First-principles data

## Fe8Pt in I4/mmm, No. 139, neutral Pt on the Fe site (next to 13 Fe and 1 Pt), 27 atoms per supercell
r2SCAN results
average outward displacement of the defect's nearest neighbors: 0.027 Å
displacement d_max of the most displaced host atom: 0.049 Å

## In5GaAs3Sb3 in Cm, No. 8, neutral In-site vacancy (site 4 of 5), 36 atoms per supercell
PBEsol results
average outward displacement of the defect's nearest neighbors: -0.401 Å
displacement d_max of the most displaced host atom: 0.715 Å

## AgCu8In3 in Cm, No. 8, neutral In-site vacancy (next to 3 Ag, 12 Cu and 1 In), 36 atoms per supercell
r2SCAN results
average outward displacement of the defect's nearest neighbors: -0.056 Å
displacement d_max of the most displaced host atom: 0.675 Å

## Ba4As2ClI in P2/m, neutral Cl-on-As antisite (site 1 of 2), 32-atom cell
r2SCAN results
average outward displacement of the defect's nearest neighbors: 0.170 Å
displacement d_max of the most displaced host atom: 0.211 Å

## AgGa2S3I in P1, No. 1, neutral Ag-site vacancy, 35 atoms per supercell
PBEsol results
average outward displacement of the defect's nearest neighbors: -0.183 Å
displacement d_max of the most displaced host atom: 0.310 Å

## SrAg2SeTe in P3m1, No. 156, neutral Te on the Se site, 30 atoms per supercell
r2SCAN results
average outward displacement of the defect's nearest neighbors: 0.120 Å
displacement d_max of the most displaced host atom: 0.287 Å

## TaNb2MoS8 in Cm, No. 8, neutral Ta on the Nb site (site 2 of 2), 24 atoms per supercell
r²SCAN+D3(BJ) results
average outward displacement of the defect's nearest neighbors: -0.008 Å
displacement d_max of the most displaced host atom: 0.009 Å

## CoAg4Al3 in R3m, neutral Al-on-Ag antisite (site 1 of 4), 32-atom cell
PBEsol results
average outward displacement of the defect's nearest neighbors: 0.008 Å
displacement d_max of the most displaced host atom: 0.025 Å

## Mg4RhCu3 in P4/mmm, No. 123, neutral Cu-site vacancy (site 1 of 3), 32 atoms per supercell
r2SCAN results
average outward displacement of the defect's nearest neighbors: -0.044 Å
displacement d_max of the most displaced host atom: 0.094 Å

## Sn4S3Se2Te3 in P3m1, No. 156, neutral S on the Sn site (site 1 of 4), 36 atoms per supercell
r²SCAN+D3(BJ) results
average outward displacement of the defect's nearest neighbors: 0.055 Å
displacement d_max of the most displaced host atom: 0.270 Å

## Na3NbS2Se2 in Fmm2, No. 42, neutral Se on the Nb site, 32 atoms per supercell
HSE06 results
average outward displacement of the defect's nearest neighbors: 0.021 Å
displacement d_max of the most displaced host atom: 0.244 Å

## Mg4As3 in I-43d, No. 220, neutral As-site vacancy, 56 atoms per supercell
r2SCAN results
average outward displacement of the defect's nearest neighbors: 0.198 Å
displacement d_max of the most displaced host atom: 0.289 Å

## In6NP3As2 in Pm, neutral In vacancy (site 5 of 6), 24-atom cell
PBEsol results
average outward displacement of the defect's nearest neighbors: -0.035 Å
displacement d_max of the most displaced host atom: 1.143 Å

## Cs2Sr2AsSb in P4mm, No. 99, neutral Sr on the Cs site (14-fold site), 24 atoms per supercell
r2SCAN results
average outward displacement of the defect's nearest neighbors: -0.007 Å
displacement d_max of the most displaced host atom: 0.377 Å

## Pb2CdS3 in Immm, No. 71, neutral S-site vacancy (site 2 of 2), 30 atoms per supercell
r2SCAN results
average outward displacement of the defect's nearest neighbors: -0.083 Å
displacement d_max of the most displaced host atom: 0.225 Å

## GaAl2PSb2 in Cm, neutral Sb-on-P antisite, 30-atom cell
r2SCAN results
average outward displacement of the defect's nearest neighbors: 0.211 Å
displacement d_max of the most displaced host atom: 0.216 Å

## TaNb3W3Mo in R3m, neutral Nb vacancy (next to 3 Mo, 6 Nb, 1 Ta and 4 W), 32-atom cell
r2SCAN results
average outward displacement of the defect's nearest neighbors: -0.033 Å
displacement d_max of the most displaced host atom: 0.122 Å

## TiNbCSn in P-6m2, No. 187, neutral C-site vacancy, 32 atoms per supercell
r2SCAN results
average outward displacement of the defect's nearest neighbors: -0.004 Å
displacement d_max of the most displaced host atom: 0.063 Å

## ScPd7P2 in I4/mmm, neutral P vacancy, 30-atom cell
r2SCAN results
average outward displacement of the defect's nearest neighbors: -0.005 Å
displacement d_max of the most displaced host atom: 0.097 Å

## TiTaPt2Al4 in Pmm2, No. 25, neutral Al-site vacancy (site 3 of 4), 32 atoms per supercell
r2SCAN results
average outward displacement of the defect's nearest neighbors: -0.048 Å
displacement d_max of the most displaced host atom: 0.143 Å

## NdPd3S4 in Pm-3n, No. 223, neutral Nd-site vacancy, 32 atoms per supercell
PBEsol results
average outward displacement of the defect's nearest neighbors: 0.045 Å
displacement d_max of the most displaced host atom: 0.045 Å

## Au5Ag4Zn4 in P-1, neutral Au-on-Ag antisite, 26-atom cell
r2SCAN results
average outward displacement of the defect's nearest neighbors: -0.009 Å
displacement d_max of the most displaced host atom: 0.097 Å

## ScCo4Au in F-43m, neutral Co-on-Sc antisite, 24-atom cell
r2SCAN results
average outward displacement of the defect's nearest neighbors: -0.051 Å
displacement d_max of the most displaced host atom: 0.060 Å

## Li2RaGeSe4 in I-42m, No. 121, neutral Se-site vacancy, 32 atoms per supercell
r2SCAN results
average outward displacement of the defect's nearest neighbors: 0.106 Å
displacement d_max of the most displaced host atom: 0.407 Å